SnCl3F3Si (C2/m, No. 12)
functional: rVV10
remark: without LO-TO splitting
highest phonon wavenumber at q = 0 (without LO–TO splitting): 586 cm^-1

KZr2PbO6 (C2/c, No. 15)
functional: MACE-MPA-0 (machine-learned potential)
remark: without LO-TO splitting
highest phonon wavenumber at q = 0 (without LO–TO splitting): 707 cm^-1

Ca2ZnGe (Fm-3m, No. 225)
functional: PET-OMat-S (machine-learned potential)
remark: without LO-TO splitting
highest phonon wavenumber at q = 0 (without LO–TO splitting): 180 cm^-1

Na2Se5 (C2/m, No. 12)
functional: WC
remark: without LO-TO splitting
highest phonon wavenumber at q = 0 (without LO–TO splitting): 224 cm^-1

WNi2Ga (P4/mmm, No. 123)
functional: GGA-PBEsol
remark: without LO-TO splitting
highest phonon wavenumber at q = 0 (without LO–TO splitting): 245 cm^-1

RbKPb2Bi2 (P3m1, No. 156)
functional: GGA-PBEsol
remark: without LO-TO splitting
highest phonon wavenumber at q = 0 (without LO–TO splitting): 122 cm^-1

Mg3ZnSeTe3 (P3m1, No. 156)
functional: PET-OMat-S (machine-learned potential)
remark: without LO-TO splitting
highest phonon wavenumber at q = 0 (without LO–TO splitting): 295 cm^-1

TiNbNi2Zn2 (P-3m1)
functional: SevenNet-l3i5 (machine-learned potential)
remark: without LO-TO splitting
highest phonon wavenumber at q = 0 (without LO–TO splitting): 240 cm^-1

InGaMgSe4 (R3m)
functional: SevenNet-l3i5 (machine-learned potential)
remark: without LO-TO splitting
highest phonon wavenumber at q = 0 (without LO–TO splitting): 319 cm^-1

ZrPt2SSe5 (Cm, No. 8)
functional: PET-OMAD-S+D3(BJ) (machine-learned potential)
remark: doubtful: it relaxed to a cell whose proportions differ from the given one's by over 8%; without LO-TO splitting
highest phonon wavenumber at q = 0 (without LO–TO splitting): 329 cm^-1

Cs2Rb2KCuP2 (R-3m, No. 166)
functional: MACE-MPA-0 (machine-learned potential)
remark: without LO-TO splitting
highest phonon wavenumber at q = 0 (without LO–TO splitting): 318 cm^-1

Pb2MgSn3S6 (C2/m, No. 12)
functional: PET-MAD-S 1.6 (machine-learned potential)
remark: without LO-TO splitting
highest phonon wavenumber at q = 0 (without LO–TO splitting): 328 cm^-1

MgZnSSe (R3m, No. 160)
functional: PET-MAD-S 1.6 (machine-learned potential)
remark: without LO-TO splitting
highest phonon wavenumber at q = 0 (without LO–TO splitting): 346 cm^-1

YCr2AlO6 (R3, No. 146)
functional: GGA-PBEsol
remark: without LO-TO splitting
highest phonon wavenumber at q = 0 (without LO–TO splitting): 652 cm^-1

BaCaTi2O6 (Pmm2)
functional: GGA-PBEsol
remark: without LO-TO splitting
highest phonon wavenumber at q = 0 (without LO–TO splitting): 790 cm^-1

Gd6GeTe3Se2 (C2/m)
functional: MACE-MPA-0 (machine-learned potential)
remark: not the ground state; without LO-TO splitting
highest phonon wavenumber at q = 0 (without LO–TO splitting): 173 cm^-1

SiSn (P63mc, No. 186), +3% (0001) biaxial strain, out-of-plane dimension fixed
functional: r²SCAN
remark: without LO-TO splitting
highest phonon wavenumber at q = 0 (without LO–TO splitting): 330 cm^-1

Al4B3N6P (R3m, No. 160)
functional: PET-OMat-S (machine-learned potential)
remark: without LO-TO splitting
highest phonon wavenumber at q = 0 (without LO–TO splitting): 1105 cm^-1

Sr2HfNiO6 (P4/mmm)
functional: PET-OMat-S (machine-learned potential)
remark: without LO-TO splitting
highest phonon wavenumber at q = 0 (without LO–TO splitting): 654 cm^-1

CaGa2GeO6 (R-3, No. 148)
functional: GGA-PBEsol
remark: without LO-TO splitting
highest phonon wavenumber at q = 0 (without LO–TO splitting): 622 cm^-1

Mg6NiGa2 (P-62m)
functional: GGA-PBEsol
remark: without LO-TO splitting
highest phonon wavenumber at q = 0 (without LO–TO splitting): 266 cm^-1

Cu2Tl2SiGeSe8 (C2, No. 5)
functional: SevenNet-0+D3(BJ) (machine-learned potential)
remark: without LO-TO splitting
highest phonon wavenumber at q = 0 (without LO–TO splitting): 387 cm^-1

GeC (germanium carbide) (P3m1, No. 156), pressurized to 5 GPa
functional: r²SCAN
remark: without LO-TO splitting
highest phonon wavenumber at q = 0 (without LO–TO splitting): 807 cm^-1

Mn2Ir4TlAl (P4/mmm, No. 123)
functional: GGA-PBEsol
remark: not the ground state; without LO-TO splitting
highest phonon wavenumber at q = 0 (without LO–TO splitting): 358 cm^-1